Relaxed structures from a DFT study of the gas-phase reaction Hf(CH3O)(MeCp)2(CH3) + cyclo[OSiH2OSiH2OSiH2] → Hf(OSiH2OSiH2OSiH2(cyclo[C(CH3)CHCHCHCH]))(CH3O)(MeCp)(CH3); second reactant: a molecular model of a siloxane ring of three Si, surface modeled: silica

They can include metastable forms and fragments. Learned potentials proposed many of the starting structures.

A free molecule (14 C, 26 H, 1 Hf, 4 O and 3 Si atoms, singlet), relaxed in ωB97X-D3(BJ):
48
pbc="F F F"
Hf -1.845 -0.057 0.388
C -4.03 0.188 -0.018
H -4.584 -0.767 0.004
H -4.535 0.878 0.68
H -4.142 0.612 -1.033
C 0.94 0.961 -2.593
H 0.463 -0.007 -2.8
H 1.3 1.377 -3.546
H 0.168 1.63 -2.188
C 2.097 0.804 -1.602
Si 3.367 -0.426 -2.318
H 4.508 -0.563 -1.385
H 3.807 0.055 -3.652
O 2.653 -1.886 -2.569
Si 2.207 -3.196 -1.702
H 2.201 -4.355 -2.623
H 3.152 -3.396 -0.577
O 0.722 -2.999 -1.054
Si -0.81 -2.699 -1.577
H -1.681 -3.743 -0.98
H -0.823 -2.793 -3.06
O -1.282 -1.231 -1.104
C 1.868 0.197 -0.262
H 1.243 -0.681 -0.097
C 2.639 0.846 0.659
H 2.748 0.574 1.711
C 3.335 1.941 0.005
H 4.034 2.621 0.497
C 2.99 1.959 -1.315
H 3.34 2.662 -2.075
C -2.389 1.485 3.466
H -1.668 2.285 3.246
H -2.487 1.413 4.562
H -3.368 1.786 3.063
C -1.937 0.174 2.883
C -2.768 -0.932 2.556
H -3.849 -0.971 2.684
C -1.952 -1.967 2.028
H -2.297 -2.936 1.665
C -0.614 -1.505 2.018
H 0.25 -2.059 1.65
C -0.606 -0.185 2.545
H 0.268 0.46 2.645
C -0.503 2.928 0.241
H -0.645 3.33 1.26
H 0.578 2.786 0.073
H -0.875 3.679 -0.478
O -1.19 1.722 0.079
